Relaxed structures from a DFT study of the fcc Rh(111) / 3 atomic planes of N-terminated rock-salt TiN(111) / fcc Rh(111) junction

They can include metastable forms and reference structures, such as a clean host or a free molecule. Learned potentials proposed many of the starting structures, and made any amorphous part.

One of the parted halves (Rh45), relaxed in r2SCAN with the first 18 atoms held:
45
Lattice="8.0143 0 0 -4.0072 6.9406 0 0 0 37" pbc="T T F"
Rh 0 1.542 6.5
Rh 2.671 1.542 6.5
Rh 5.343 1.542 6.5
Rh -1.336 3.856 6.5
Rh 1.336 3.856 6.5
Rh 4.007 3.856 6.5
Rh -2.671 6.169 6.5
Rh 0 6.169 6.5
Rh 2.671 6.169 6.5
Rh 1.336 0.771 8.702
Rh 4.007 0.771 8.702
Rh 6.679 0.771 8.702
Rh 0 3.085 8.702
Rh 2.671 3.085 8.702
Rh 5.343 3.085 8.702
Rh -1.336 5.398 8.702
Rh 1.336 5.398 8.702
Rh 4.007 5.398 8.702
Rh 0 0.001 10.895
Rh 2.671 0.001 10.895
Rh 5.343 0.001 10.894
Rh -1.336 2.314 10.894
Rh 1.335 2.314 10.894
Rh 4.007 2.314 10.894
Rh -2.671 4.628 10.894
Rh 0 4.628 10.894
Rh 2.671 4.628 10.894
Rh 0 1.545 13.092
Rh 2.671 1.544 13.093
Rh 5.342 1.544 13.091
Rh -1.336 3.858 13.092
Rh 1.335 3.858 13.093
Rh 4.008 3.859 13.092
Rh -2.672 6.171 13.092
Rh 0 6.172 13.092
Rh 2.671 6.171 13.092
Rh 1.336 0.775 15.252
Rh 4.006 0.776 15.253
Rh 6.678 0.774 15.253
Rh -0.002 3.091 15.251
Rh 2.67 3.087 15.253
Rh 5.343 3.09 15.253
Rh -1.337 5.401 15.252
Rh 1.336 5.403 15.252
Rh 4.006 5.404 15.252

One of the parted halves (N14Rh45Ti7), relaxed in r2SCAN with the first 18 atoms held:
66
Lattice="8.0143 0 0 -4.0072 6.9406 0 0 0 37" pbc="T T F"
Rh 1.335 0.773 27.584
Rh 4.007 0.773 27.584
Rh 6.678 0.773 27.584
Rh 0 3.087 27.584
Rh 2.671 3.087 27.584
Rh 5.342 3.087 27.584
Rh -1.336 5.4 27.584
Rh 1.335 5.4 27.584
Rh 4.007 5.4 27.584
Rh 0 0.002 29.786
Rh 2.671 0.002 29.786
Rh 5.342 0.002 29.786
Rh -1.336 2.316 29.786
Rh 1.335 2.316 29.786
Rh 4.007 2.316 29.786
Rh -2.672 4.629 29.786
Rh 0 4.629 29.786
Rh 2.671 4.629 29.786
N 0.538 1.867 16.793
N -2.854 5.695 16.862
N 3.464 0.769 17.182
N 5.667 2.714 17.196
N 2.806 3.83 17.21
N -0.136 4.735 17.328
Ti 0.091 0.158 17.504
Ti 4.587 4.149 17.688
Ti 2.133 2.084 17.777
Ti -0.55 3.016 17.817
Ti -1.265 6.17 17.923
N 2.288 6.761 17.895
Ti 5.029 1.201 18.089
Ti 1.612 4.964 18.073
N 1.369 0.473 18.929
N 1.104 3.208 19.188
N 3.958 2.204 19.597
N -2.662 4.684 19.612
N 6.717 2.148 19.717
N 0.012 6.208 19.677
N 2.682 4.91 19.866
Rh 2.571 3.106 20.672
Rh 5.311 3.06 20.793
Rh 1.324 0.717 20.885
Rh -0.013 3.067 20.86
Rh -1.31 5.388 20.896
Rh 6.709 0.745 21.014
Rh 3.975 0.767 20.96
Rh 4.084 5.432 21.011
Rh 1.299 5.485 21.061
Rh 1.351 2.315 23.127
Rh 2.667 0.002 23.199
Rh -1.334 2.322 23.197
Rh 4 2.339 23.191
Rh -0.005 4.606 23.211
Rh 2.682 4.625 23.234
Rh 5.353 4.606 23.235
Rh -3.993 6.939 23.197
Rh 5.349 0.031 23.254
Rh 2.667 1.549 25.38
Rh 5.332 1.546 25.423
Rh 0.007 1.552 25.396
Rh -1.332 3.846 25.408
Rh 1.337 3.855 25.4
Rh 4.01 3.859 25.448
Rh -2.672 6.167 25.41
Rh -0.006 6.169 25.403
Rh 2.676 6.17 25.407
